- wurtzite-type Ga₀.₆₇Sc₀.₃₃N(0001) capacitor with N-terminated TaN(111) electrodes at zero bias, single-domain film of 8 cation layers, zigzag-chain ordering of the minority cation, abrupt interfaces, rocksalt TaN coherently strained to the film: PBEsol with a finer k-mesh on r2SCAN+rVV10 geometries (remark: the same calculation in r2SCAN+rVV10 missed its lab check; the electrode is strained by up to 6.5%; an electrode reconstructed; includes any change in the interface's bonding) change in the electron barrier on polarization switching (pointing away from the electrode minus toward it) 0.34 eV
- TiN(111) capped by 1 ML O in the next-layer N positions, with one in three O bearing H, reaction OH* + EtOH → OEt* + H2O (EtOH = ethanol), 0.93 nm² slab cell, gas phase at 10 Pa: transition-state theory on r2SCAN+rVV10 (remark: not checked against measurements) Arrhenius activation energy of desorption of the gaseous product (250 °C) 0.57 eV, log10 of the prefactor of desorption of the gaseous product in s⁻¹ (250 °C) 15.8, log10 of the rate constant of desorption of the gaseous product in s⁻¹ (250 °C) 10.3
- WN (space group No. 221), Hᵢ diffusion, tunneling neglected, 1 bar H₂, assuming a dilute solution and no compound formation: r2SCAN+rVV10 + harmonic transition-state theory on rescaled r2SCAN geometries and vibrations (remark: not checked against measurements) log10 of the permeability in atoms/(m s) (100 °C) -5.6, log10 of the permeability in atoms/(m s) (400 °C) 5.6, log10 of the permeability in atoms/(m s) (800 °C) 10.9
- gas-phase dissociation IrCp(C4H6)⁻ (rearranged) → IrCp⁻ + 1,3-C4H6, ligand: butadiene: ωB97M-V//ωB97X-D3(BJ) (remark: not checked against measurements; the ion is at best metastable) dissociation energy at 0 K 2.87 eV
- H-covered (11-20) face of 4H-SiC, neutral B atom on C's site, 1.07 nm² surface cell: r2SCAN+rVV10 Bader charge of the B atom (in the top atomic layer) -1.11 e, Bader charge of the B atom (in the second atomic layer) -2.50 e, Bader charge of the B atom (in the third atomic layer) -2.57 e, Bader charge of the B atom (in the fourth atomic layer) -2.58 e, Bader charge of the B atom (in the fifth atomic layer) -2.59 e, Bader charge of the B atom (in the top atomic layer, without that site's H) -1.95 e
- Co(0001) with 1.2 Br/nm² on the terrace, etch step *Co + *Br → CoBr(g) (the Co is an adatom, and takes Br from the terrace), 0.84 nm² surface cell: transition-state theory on r2SCAN+rVV10 (remark: not checked against measurements; the products lie above the transition state) log10 of the rate constant of crossing the barrier in s⁻¹ (25 °C) 10.4, log10 of the rate constant of crossing the barrier in s⁻¹ (250 °C) 11.3, log10 of the rate constant of crossing the barrier in s⁻¹ (600 °C) 11.8
- aqueous cleavage of the Si-O bond of SiF3-OSi(CH3)3 (a cluster model of a silylated oxide or low-k film) by water, associative pathway in pure water, 3 extra explicit H2O: LC-ωPBE-D3(BJ)/SMD//B3LYP-D4 (remark: this method missed its lab check; the change with temperature is unreliable; a lower path may exist) log10 of the Eyring rate per bond in s⁻¹ (80 °C, in pure water) 1.3, log10 of the Eyring rate per bond in s⁻¹ (160 °C, in pure water) 2.1
- Si(100)-(2×1) with the dangling bond of each dimer atom saturated by H, band of the N-C stretch of CH2 bonded to C and N (mixed with the N-C stretch of CH3 bonded to N; skeletal bend at Hf bonded to three N and Si; the higher in wavenumber of 2 such; 3 modes per cell) at the reacting site after the step Si-H* + Hf(NEtMe)4 → Si-Hf(NEtMe)3* + HNEtMe, cell area 1.2 nm²: r2SCAN+rVV10 (remark: the product may have lower forms) harmonic wavenumber of the band's lowest mode 1175 cm-1, harmonic wavenumber of the band's highest mode 1194 cm-1
- zinc-blende GaP (space group No. 216), Li substitutional on Ga, ground-state configuration in each charge state: DFT (r2SCAN) (remark: not checked against measurements) relaxation volume (charge -1, Fermi level at the valence band top) 0.5 Å³, relaxation volume (charge -1, Fermi level at the conduction band bottom) 3.5 Å³, slope of the formation energy with tensile biaxial strain in the (001) plane (charge -1, Fermi level at the valence band top) -3 meV/%, slope of the formation energy with tensile strain under uniaxial stress along [110] (charge -1, Fermi level at the valence band top, minimum over orientations) -23 meV/%, slope of the formation energy with tensile strain under uniaxial stress along [110] (charge -1, Fermi level at the valence band top, maximum over orientations) 20 meV/%
- low-density a-InGaZnO₄ (ρ = 5.53 g/cm³), Ga atom (neighbours O at 1.81, 1.82 and 1.83 Å; nearest metal Ga at 2.64 Å; 2.44 Å from the defect) at an O vacancy holding one H (charge 0; as H on metal; the missing O was bonded to 1 In and 2 Ga; nearest metals Ga at 1.6 Å, In at 2.1 Å, Ga at 2.4 Å, In at 3.5 Å and Zn at 3.5 Å): HSE06 on r2SCAN geometries (remark: not checked against measurements; a learned potential made the glass; this method's Ga and In couplings were 30 to 70% too small in two measured radicals; the isotropic part lacks core polarization; this form is never the stable one in HSE06) isotropic ⁶⁹Ga hyperfine coupling 414 MHz, principal ⁶⁹Ga hyperfine value (smallest in size) 363 MHz, principal ⁶⁹Ga hyperfine value (middle in size) 368 MHz, principal ⁶⁹Ga hyperfine value (largest in size) 511 MHz
- monoclinic HfO₂, defect pair of a F interstitial defect and a H interstitial defect, spin magnetic moments of 1 and 0 μB in charge states -1 and -2, respectively, metastable in charge state -2: DFT (r2SCAN) (remark: one charge is never the lowest (negative U); the pair isn't bound at some charges; one charge would lose its carrier to a band; from an extrapolated curve; such barriers missed their lab check, and real ones can be far lower) Marcus capture barrier (electron capture at charge -1) 0.32 eV
- rhombohedral Bi₂Te₃ (space group No. 166), B substitutional on Te, 6c site, 3 Bi and 2 Te neighbors at an average distance of 3.36 Å: DD-RSH-CAM distance from the B atom to its nearest neighbour, Te (charge +3) 2.28 Å, displacement of the B atom from the lattice site (charge +3) 2.75 Å, distance from the B atom to its nearest neighbour, Te (charge -1) 2.30 Å, displacement of the B atom from the lattice site (charge -1) 2.69 Å, distance from the B atom to its nearest neighbour, Bi (charge -2) 2.38 Å, displacement of the B atom from the lattice site (charge -2) 0.68 Å